compound	space group	system	method	remark	result
amorphous indium-gallium oxide (1:1 In:Ga)	-	O atom (bonded to 1 In and 3 Ga at 1.85 to 2.42 Å), defect-free, melt-quenched sample 5	LAK on r2SCAN geometries	such values missed their lab check; a learned potential made the glass	quadrupole coupling C_Q of ¹⁷O 3.32 MHz
Si2N2O on Si(001)	-	O atom (bonded to 3 Si at 1.77 to 1.87 Å; 0.7 Å from the defect's centre; 3.2 Å into the amorphous Si2N2O from the interface) at an N vacancy (charge +1; 2.7 Å into the amorphous Si2N2O from the interface) in a stack	HSE06 ΔSCF	atoms' shifts narrowly missed their lab check; one small model of the interface; atoms move off their sites	core-level O 1s binding-energy shift (relative to the same atom without the defect) 2.08 eV
amorphous mixed oxide of indium, gallium and zinc in the atomic proportions 10:1:1	-	O atom (of a hydroxyl; neighbours In at 2.14 Å (which has 6 O), In at 2.20 Å (5 O), In at 2.39 Å (6 O); H at 0.974 Å; 0.97 Å from the defect) at an O vacancy holding two H (charge +2; as one H on metal and a hydroxyl; the missing O was bonded to 2 In and 1 Ga; nearest metals Ga at 1.8 Å, In at 2.0 Å, In at 2.3 Å, In at 3.2 Å and In at 3.5 Å)	DFT (r2SCAN)	not checked against measurements; a learned potential made the glass; without the cell's charged background, about 0.2 eV higher per unit of positive charge; with the core hole its sign may differ	initial-state O 1s binding-energy shift (relative to its element's mean in the defect-free film) 0.95 eV; initial-state O 1s binding-energy shift (relative to the same atom without the defect) 1.60 eV
monoclinic HfO2	#14	complex formed by a Mg atom occupying a Hf lattice site and a S atom occupying an O lattice site, charge -1, spin 1/2, on the O site with 3 Hf at a mean 2.08 Å, about C1 symmetry, nucleus: Hf with 6 O at 2.04 to 2.23 Å and 1 S at 2.75 Å, 2.75 Å from the atom with the most spin	PBEsol on HSE06 geometries	this charge is never the stable one; the isotropic part lacks core polarization	isotropic ¹⁷⁷Hf hyperfine coupling a 27.3 MHz; axial ¹⁷⁷Hf hyperfine coupling b (A∥ = a + 2b) 5.64 MHz
cubic SrTiO3 (Pm-3m) with H/(H+O) = 4.17% (2.1×10²¹ cm⁻³)	-	periodic dopants in charge state q = 0, undoped lattice parameters from r2SCAN, w/o SOC	HSE06 on r2SCAN geometries	not checked against measurements	Fermi level above the conduction band edge (undoped host with as many electrons in rigid bands) 0.242 eV; density of states at the Fermi level (undoped host with as many electrons in rigid bands) 1.5e+22 per eV per cm³
solid Hf(C11H19O4)2(NMe2)2 (C11H19O4 has SMILES CC(C)(C)OC(=O)C=C([O-])OC(C)(C)C)	-	molecular crystal, space group P-1, 4 formula units per primitive cell, hypothetical packing copied from the Ti analogue	r2SCAN+rVV10//rev-vdW-DF2	the same calculation in rev-vdW-DF2 missed its lab check on differences between like compounds	static sublimation energy (no vibrations) 146.6 kJ/mol; sublimation enthalpy at 298 K (estimated as the static energy minus 2RT) 141.6 kJ/mol
gaseous TiCpMe	-	name: (cyclopentadienyl)(methyl)titanium	binary-encounter-Bethe (BEB) theory on G0W0 levels//ωB97X-D3(BJ)	not checked against measurements	total electron-impact ionization cross section at 50 eV 19.4 Å²; total electron-impact ionization cross section at 70 eV 20.2 Å²; total electron-impact ionization cross section at 100 eV 19.5 Å²; total electron-impact ionization cross section at 200 eV 15.3 Å²; total electron-impact ionization cross section at 500 eV 8.96 Å²; total electron-impact ionization cross section at 1000 eV 5.43 Å²
β-Si3N4(10-10) surface with 4.5 NH2 and 4.5 NH groups per nm²	-	O atom (bonded to Si of the surface; accepting 2 H bonds from N) of reacted O2 (split into O (on Si) and H2NO (with NH2 from the slab, with no bond to the surface)), adsorbed at a surface density of 0.76 × 10¹⁴ per cm²	PBEsol ΔSCF on r2SCAN+rVV10 geometries	its lab check passed, but had no case like this; other products may be lower; less sure, as electrons probably drifted into a level that the hole pulls down	core-level O 1s binding energy (from the vacuum level of the adsorbate-free surface, calibrated to one measured line) 533.77 eV
gas-phase dissociative ionization e⁻ + Htriaz → triaz + H⁺ + 2 e⁻	-	parent molecule: 1,3-diisopropyltriazene, triaz: the neutral radical of the 1,3-diisopropyltriazenido ligand	CCSD(T)//ωB97X-D3(BJ)	-	thermochemical threshold energy at 0 K 17.50 eV
hydroxyl-covered α-Al2O3(0001) surface bearing 15.3 bridging OH groups nm⁻²	-	reaction O-H* + MnCp2 → O-Mn(C5H5)* + CpH (first ligand exchange), in-plane supercell area 1.37 nm²	r2SCAN+rVV10	-	zero-point correction to the adsorption energy before reaction 0.08 eV; zero-point correction to the reaction energy (from the separated reactants to the separated products) -0.09 eV
[Fe(C2H8N2)(OH)(H2O)3]+ (solvent: water)	-	octahedral, quintet, ligand bound by 2 amine N; ligand, in any protonation state: ethylenediamine	ωB97M-V/SMD//B3LYP-D4 with 12 explicit outer waters	-	total intrinsic atomic orbital charge on the outer waters 0.01 e
bare Nb(110) following iodine adsorption, 4.3 × 10¹⁴ cm⁻² I added	-	removal of one surface atom as NbI3(g), 0.92 nm² slab cell	r2SCAN+rVV10	not checked against measurements; an upper bound	removal energy (at the easiest site found, with any ligands taken from the surface) 10.26 eV
gas-phase dissociation Fe(chd)(CO)3⁺ → Fe(chd)(CO)2 + CO⁺	-	chd: 1,3-cyclohexadiene	ωB97M-V//ωB97X-D3(BJ)	not checked against measurements; the double hybrid and the other functionals disagree; a ground state's spin is unsure	dissociation energy at 0 K 8.88 eV
MgZnO2 (Pmc2₁) with F replacing 1.56% of the O atoms, a dopant density of 6.6×10²⁰ cm⁻³	-	ordered alloy, periodic array of neutral dopants, site beside 2 Mg and 2 Zn, at the undoped r2SCAN lattice, site symmetry m, no spin-orbit coupling	LAK on r2SCAN geometries	the same calculation in HSE06 missed its lab check; another form is close in energy, and other methods may prefer it	Fermi level above the valence band edge 3.518 eV; rise of the absorption edge 0.669 eV; optical effective mass of the electrons 0.448 m_e; unscreened plasma energy 1.43 eV
β-Ga2O3	C2/m	Fe on Ga's site next to S on O's site, charge +2, spin 5/2, on the O site with 3 Ga at a mean 1.91 Å and the Ga site with 6 O at a mean 2.00 Å, about C1 symmetry, nucleus: O with 2 Ga at 1.85 to 1.87 Å and 1 Fe at 1.94 Å, 1.94 Å from the atom with the most spin	PBEsol on HSE06 geometries	-	isotropic ¹⁷O hyperfine coupling a -15.2 MHz; axial ¹⁷O hyperfine coupling b (A∥ = a + 2b) 1.99 MHz; quadrupole coupling eQVzz/h of ¹⁷O 5.24 MHz; net spin on the atom (in its Voronoi cell) 0.165 electrons
wurtzite AlN	-	complex formed by a Ca atom occupying an Al lattice site and a Zn atom occupying an Al lattice site, charge 0, spin 1, about C1 symmetry, nucleus: Al with 4 N at 1.86 to 1.88 Å, 5.32 Å from the atom with the most spin	r2SCAN on HSE06 geometries	the isotropic part lacks core polarization	isotropic ²⁷Al hyperfine coupling a -11.8 MHz; axial ²⁷Al hyperfine coupling b (A∥ = a + 2b) 0.25 MHz
adsorbed Ir atom on fcc-Ir(210)	-	ideal bulk termination	r2SCAN + transition-state theory with r2SCAN vibrations	this method missed its lab check; this ideal face wouldn't be stable in equilibrium	log10 of the defect's own diffusion coefficient in cm²/s at 300 °C (along [001]) -13.4
clean (110) facet of rutile TiO2	-	band of the Mo-O stretch of O bonded to Mo (one mode per cell) at the reacting site after the step MoO2Cl2 → MoO2Cl* + Cl*, 1.1 nm² per periodic cell	r2SCAN+rVV10	not checked against measurements; the product may have lower forms	infrared intensity (per cell, field normal to the surface) 78 km/mol
Cu(110) (clean surface)	-	ordered monolayer of the thiol C10H5F17S (R-SH → RS* + ½ H2, R = 1H,1H,2H,2H-perfluorodecyl), packing density 3.19 molecules/nm², 2 per supercell	optB88-vdW on rev-vdW-DF2 geometries	not checked against measurements; without the metal adatoms that real thiolates bind; a thicker slab binds a little more weakly	reaction energy per molecule (from the uncoated surface and the gas, negative if favourable) -2.61 eV
Ce:Hf0.5Zr0.5O2 in the antipolar Pbca phase, 12.5 cation% Ce	-	ε_xx = ε_yy = -2% referred to the polar phase's (111) plane, this phase's own lowest-energy orientation, one SQS realization, Hf14Zr14Ce4O64	DFT (LDA)	not checked against measurements	shortest edge of the pseudocubic cell 5.004 Å; middle edge of the pseudocubic cell 5.048 Å; longest edge of the pseudocubic cell 5.182 Å
surface reaction CH3NH2_ads → CH3_ads + NH2_ads at the Al/Ru-terminated (110) surface of RuAl	-	-	rev-vdW-DF2	not checked against measurements	reaction energy (each species adsorbed separately) -0.18 eV
amorphous mixed oxide of indium, gallium and zinc in the atomic proportions 1:2:1	-	O atom (bonded to 2 In, 1 Ga and 1 Zn at 1.86 to 2.38 Å), defect-free, melt-quenched sample 6	r2SCAN with semicore states	such values missed their lab check; a learned potential made the glass	quadrupole coupling C_Q of ¹⁷O -3.56 MHz
S diffusion along the coincident-site Rh(111)/TaN(0001) heterointerface (Ta-terminated, WC-type TaN)	-	16:13 supercell match, relative rotation 13.9°, with the strain (1.5% and 1.5%) applied to TaN	DFT (r2SCAN)	this method missed its lab check; an idealized interface; may depend on the cell's width	energy of the pair of substitutional S and a vacancy on Rh sites above the most stable state of S there 0.31 eV
α-AlF3	R-3c	Pt on Al's site	DFT (r2SCAN)	this charge state isn't settled	distance from the Pt atom to its nearest neighbour, F (charge -2) 1.95 Å; displacement of the Pt atom from the lattice site (charge -2) 1.06 Å; distance from the Pt atom to its nearest neighbour, F (charge -3) 1.98 Å; displacement of the Pt atom from the lattice site (charge -3) 1.27 Å
anti-aligned bilayer HfS2 under interlayer sliding (initial stacking AbC AcB, final stacking AbC BaC)	-	stacking order: bottom → top, anions: uppercase	optB86b-vdW	not checked against measurements; this method probably binds layers somewhat too strongly	interlayer binding energy 20.71 meV/Å²; sliding barrier 11.67 meV per unit cell; sliding barrier per area 1.033 meV/Å²
vitreous GeS2	-	reaction Ge-S + HBr → Ge-Br + H-S of one molecule with one Ge-S bond, for one representative 2.21 Å Ge–S bond, attacked Ge coordinated by 4 S, leaving S by 2 Ge, Ge–S–Ge angle 98°	rev-vdW-DF2 on r2SCAN+rVV10 geometries	not checked against measurements; a learned potential made the glass	energy of the molecule beside the bond before it reacts (relative to the free gas and the empty glass) 0.35 eV
bare wurtzite ZnO(10-10) surface	-	surface O atom (bonded to Mo of the adsorbate; 4.5 Å above the adsorbate-free surface's top heavy atom) beside reacted MoF6 (split into F5MoO (with O from the slab, on Zn) and F (on Zn)), adsorbed at a surface density of 0.75 × 10¹⁴ per cm²	r2SCAN on r2SCAN+rVV10 geometries	other products may be lower; less sure, as electrons probably drifted into a level that the hole pulls down	Bader charge of O (with the core hole, counting its charge) -0.44 e
decomposition of SiHCl3* to SiCl3* + H* over silicon-terminated tetragonal WSi2(112) with preadsorbed bromine (6.4 atoms/nm²)	-	slab cell with a surface area of 1.24 nm²	rev-vdW-DF2	the layer has a lower arrangement that the search missed; the barrier may be too high, as the path starts above the reactants' lowest state; the surface itself rearranges; the layer rearranges into a higher form than its reference, and a lower one may exist	Si-H distance in the transition state (breaking bond) 1.68 Å; magnitude of the transition state's imaginary frequency (rigid slab) 259 cm-1; net Bader charge on the adsorbate in the transition state -0.28 e; zero-point correction to the forward barrier -0.10 eV
reaction N2H4* → NH2NH* + H* on Mo(110) with 1.1 toluene per nm² preadsorbed	-	slab cell with a surface area of 1.75 nm²	rev-vdW-DF2	this method missed its lab check on clean surfaces' barriers; the clean surface's cell may differ in width	energy of the transition state less that on the clean surface, both relative to the gas 0.13 eV
bond-breaking step SiBr3CH3* → SiBr3* + CH3* on C54-TiSi2(131) (a < b < c) terminated in Si/Ti	-	-	harmonic transition-state theory on RPBE//rev-vdW-DF2	only an estimate, as no saddle converged; further bonds break past the saddle	log10 of the forward rate constant in s⁻¹ (200 °C) 1.0; log10 of the forward rate constant in s⁻¹ (300 °C) 2.9; log10 of the forward rate constant in s⁻¹ (400 °C) 4.3; log10 of the backward rate constant in s⁻¹ (300 °C, per site at unit coverages) -4.2; log10 of the reaction probability per collision from the gas (300 °C) -13.5
polar orthorhombic ZrO2 (space group Pca2_1) with 6.25% of the cations replaced by Al and 6.25% by Ta	-	ε_xx = ε_yy = -2% referred to the polar phase's (001) plane, this phase's own lowest-energy orientation, one SQS realization, Zr28Al2Ta2O64	r2SCAN+rVV10	-	volume per cation site 33.56 Å³; mean in-plane stress (positive if tensile) 0.8 GPa
ordered Ga0.25Al0.75P	#215	H atom occupying a P lattice site, alloy with ordered site occupancies	r2SCAN with HSE06 band edges	-	transition level above valence band (+2/0) 1.04 eV; transition level below conduction band (+2/0) 1.26 eV